[rev-vdW-DF2] WF₆ adsorption complex on clean Ru(101̄0), coverage 1.09 per nm², intact (remark: the same calculation in r2SCAN+rVV10 missed its lab check): adsorbate binding energy E_b (more negative = stronger binding) = -1.87 eV